First-principles data

Sn₂Sc₂S₅ (space group P3̄m1, #164); rVV10 (remark: without LO-TO splitting); highest Γ-point phonon frequency 315 cm⁻¹
Ru₃ZnSi₂ (space group P4/mmm, #123); GGA-PBEsol (remark: without LO-TO splitting); highest Γ-point phonon frequency 389 cm⁻¹
vanadium diphosphide (space group C2/m, #12), uniaxially strained by +0.8% along [001]; PET-MAD-S 1.6 (machine-learned potential) (remark: without LO-TO splitting); highest Γ-point phonon frequency 421 cm⁻¹
aluminum orthoniobate (space group F4̄3m, #216); GGA-PBEsol (remark: without LO-TO splitting); highest Γ-point phonon frequency 1024 cm⁻¹
RuNi2Cu (space group P-6m2), +1% biaxial strain in the (11-20) plane; GGA-PBEsol (remark: without LO-TO splitting); highest Γ-point phonon frequency 276 cm⁻¹
CaLi2SiSTe3 (space group Cm); GGA-PBEsol (remark: without LO-TO splitting); highest Γ-point phonon frequency 493 cm⁻¹
CaSn₂Sb (space group P4/mmm, #123), ε_biax = -4.5% in the (001) plane, all other strains zero; PET-OMat-S (machine-learned potential) (remark: without LO-TO splitting); highest Γ-point phonon frequency 194 cm⁻¹
LaNbS4 (space group C2/c); GGA-PBEsol (remark: without LO-TO splitting); highest Γ-point phonon frequency 416 cm⁻¹
Mn₃Pt₂ (space group P4/mmm, #123), uniaxially strained by -2% along [100]; r²SCAN (remark: not the ground state; doubtful; without LO-TO splitting); highest Γ-point phonon frequency 262 cm⁻¹
Al₅N₃P₂ (space group R3̄m, #166); GGA-PBEsol (remark: without LO-TO splitting); highest Γ-point phonon frequency 678 cm⁻¹
TaNb5Co2 (space group I4/mmm); HSE (remark: without LO-TO splitting); highest Γ-point phonon frequency 241 cm⁻¹
Sr₃Ca₃SnS₈ (space group R3̄m, #166), uniaxially strained by -3% along [112̄0]; r²SCAN (remark: without LO-TO splitting); highest Γ-point phonon frequency 280 cm⁻¹